First-principles data

[HSE06-D3(BJ)//r2SCAN+rVV10] hydroxylated monoclinic ZrO2(-111), with 4.5 bridging OH per nm², reaction [C2H3O2]* + Zr(NMe2)4 → NMe2* + [C2H3O2]Zr(NMe2)3* (Zr(NMe2)4 = tetrakis(dimethylamido)zirconium) at a full inhibitor layer of acetic acid (bound by AcOH + OH* → C2H3O2* + H2O; 4.5 per nm²), less one molecule per cell,, 1.33 nm² cell (remark: not checked against measurements; from a constrained structure, not a true saddle; the constraint may raise the top): transition-state energy (relative to the separated reactants) = 0.04 eV, activation barrier (from the adsorbed state) = 1.17 eV
[r2SCAN+rVV10 on rev-vdW-DF2 geometries] bare m-HfO2(001) surface, ordered monolayer of the thiol C12H26S (R-SH → RS* + H*, R = dodecyl, H* on a surface anion), 3.79 molecules per nm², 1 per cell (remark: not checked against measurements): reaction energy per molecule (from the uncoated surface and the gas, negative if favourable) = -2.76 eV
[DFT-r2SCAN] amorphous indium-zinc oxide (1:1 In:Zn), Zn atom (bonded to 4 O; 2.66 Å from the defect) at interstitial H (charge +1; as a hydroxyl; nearest metals Zn at 2.5 Å, Zn at 2.6 Å, Zn at 2.6 Å, Zn at 2.7 Å and Zn at 2.7 Å) (remark: such values missed their lab check; a learned potential made the glass; the structure isn't a minimum in HSE06; includes a lasting rearrangement of the glass): quadrupole coupling C_Q of ⁶⁷Zn = 31.1 MHz, field-gradient asymmetry η = 0.47
[r2SCAN+rVV10] 2H-MoS2 (P63/mmc) with As on 6.25% of the S sites (2.3×10²¹ cm⁻³), bulk layered crystal, periodic array of neutral dopants, at the undoped r2SCAN+rVV10 lattice, site symmetry 3m (remark: not checked against measurements): mean nearest-neighbor distance of As = 2.528 Å, displacement of As from the lattice site = 0.18 Å, mean nearest-neighbor distance of the replaced atom in the undoped host = 2.405 Å